Computed values

According to GGA-PBEsol, GaIn<sub>2</sub>Sb<sub>3</sub> [C2/m] has a lowest optical phonon at the zone centre (negative if imaginary) of 17.15 cm⁻¹. According to GGA-PBEsol, Ta3NbMo2 [P4/mmm] has a lowest optical phonon at the zone centre (negative if imaginary) of 60.21 cm⁻¹. At the GGA-PBEsol level, NiRh<sub>3</sub> [Pm-3m] shows a lowest optical phonon at the zone centre (negative if imaginary) of 166.4 cm⁻¹. According to SevenNet-l3i5 (machine-learned potential), GaInSc<sub>4</sub>N<sub>2</sub> [P-6m2] has a lowest optical phonon at the zone centre (negative if imaginary) of 66.12 cm⁻¹. At the DFT-LDA level, Hf<sub>2</sub>SiAsTe<sub>2</sub> [P-4m2] shows a lowest optical phonon at the zone centre (negative if imaginary) of 63.33 cm⁻¹. At the PET-OMat-S (machine-learned potential) level, Au2Cu3InSn6 [P-3m1] shows a lowest optical phonon at the zone centre (negative if imaginary) of 32.15 cm⁻¹. At the GGA-PBEsol level, CdPb<sub>2</sub>STe<sub>2</sub> [P-3m1] shows a lowest optical phonon at the zone centre (negative if imaginary) of 48.63 cm⁻¹. According to GGA-PBEsol, Ti2FePt [P4/mmm] has a lowest optical phonon at the zone centre (negative if imaginary) of 92.25 cm⁻¹. According to PET-OMat-S (machine-learned potential), IrFe<sub>5</sub> [P4/mmm] has a lowest optical phonon at the zone centre (negative if imaginary) of 107.0 cm⁻¹. At the GGA-PBEsol level, Ru<sub>4</sub>MoHf<sub>5</sub> [P4/mmm] shows a lowest optical phonon at the zone centre (negative if imaginary) of 49.03 cm⁻¹. At the PET-MAD-S 1.6 (machine-learned potential) level, GaZn<sub>2</sub>PN<sub>4</sub> [I-4] shows a lowest optical phonon at the zone centre (negative if imaginary) of 176.4 cm⁻¹. At the GGA-PBEsol level, AlGaIrCa [C2/m] shows a lowest optical phonon at the zone centre (negative if imaginary) of 85.91 cm⁻¹. At the GGA-PBEsol level, InPd<sub>7</sub>Sb<sub>2</sub>As<sub>2</sub> [C2/m] (remark: doubtful: it relaxed to a cell whose proportions differ from the given one's by over 8%) shows a lowest optical phonon at the zone centre (negative if imaginary) of 28.58 cm⁻¹. According to SevenNet-0 (machine-learned potential), AgAuSc [P4/mmm] has a lowest optical phonon at the zone centre (negative if imaginary) of 51.06 cm⁻¹. According to PET-OMat-S (machine-learned potential), Au4Cu4In [I4/m] (remark: doubtful: it relaxed to a cell whose proportions differ from the given one's by over 8%) has a lowest optical phonon at the zone centre (negative if imaginary) of 38.93 cm⁻¹. According to GGA-PBEsol, Sc4Zr [I4/m] has a lowest optical phonon at the zone centre (negative if imaginary) of 121.2 cm⁻¹. At the SevenNet-l3i5 (machine-learned potential) level, Ga<sub>5</sub>PdPtCa [Imm2] shows a lowest optical phonon at the zone centre (negative if imaginary) of 12.93 cm⁻¹. According to GGA-PBEsol, Pt7ZnSi2 [I4/mmm] has a lowest optical phonon at the zone centre (negative if imaginary) of 57.85 cm⁻¹. According to GGA-PBEsol, Pt<sub>2</sub>YGe<sub>2</sub> [P4/nmm] has a lowest optical phonon at the zone centre (negative if imaginary) of 48.42 cm⁻¹. According to PET-OMAD-S (machine-learned potential), Ag<sub>2</sub>GeSiS<sub>4</sub> [Pmn2<sub>1</sub>] has a lowest optical phonon at the zone centre (negative if imaginary) of 38.68 cm⁻¹. At the GGA-PBEsol level, Ti6PtTe2 [P-62m] shows a lowest optical phonon at the zone centre (negative if imaginary) of 88.38 cm⁻¹. At the GGA-PBEsol level, Bi<sub>2</sub>CdK<sub>4</sub> [R-3m] shows a lowest optical phonon at the zone centre (negative if imaginary) of 17.30 cm⁻¹. At the r2SCAN meta-GGA level, Ir2Co3 [I4/mmm] (remark: doubtful) shows a lowest optical phonon at the zone centre (negative if imaginary) of 114.3 cm⁻¹. According to SevenNet-0 (machine-learned potential), GaAu<sub>2</sub>Mg<sub>3</sub>Ca<sub>2</sub> [Cm] has a lowest optical phonon at the zone centre (negative if imaginary) of 44.55 cm⁻¹. According to MACE-MPA-0 (machine-learned potential), CuIr<sub>4</sub>RuW<sub>2</sub> [P3m1] has a lowest optical phonon at the zone centre (negative if imaginary) of 39.12 cm⁻¹. According to GGA-PBEsol, RbO<sub>4</sub>Br [Pnma] has a lowest optical phonon at the zone centre (negative if imaginary) of 25.92 cm⁻¹. According to EAM (force field), Al<sub>2</sub>CuTi [R-3m] has a lowest optical phonon at the zone centre (negative if imaginary) of 37.87 cm⁻¹. At the PET-OMat-S (machine-learned potential) level, Hf2AlN MAX phase [P63/mmc] shows a lowest optical phonon at the zone centre (negative if imaginary) of 52.92 cm⁻¹. According to GGA-PBEsol, ordered MoSi<sub>0.5</sub>Ge<sub>1.5</sub> [Cm] has a lowest optical phonon at the zone centre (negative if imaginary) of 156.3 cm⁻¹. At the GGA-PBEsol level, ScY<sub>2</sub>Te<sub>2</sub> [P4/mbm] shows a lowest optical phonon at the zone centre (negative if imaginary) of 66.14 cm⁻¹. At the GGA-PBEsol level, MgHfZn2 [Fm-3m] shows a lowest optical phonon at the zone centre (negative if imaginary) of 144.6 cm⁻¹. At the MEAM (force field) level, Pd<sub>5</sub>Fe<sub>4</sub> [I4/mmm] shows a lowest optical phonon at the zone centre (negative if imaginary) of 93.61 cm⁻¹.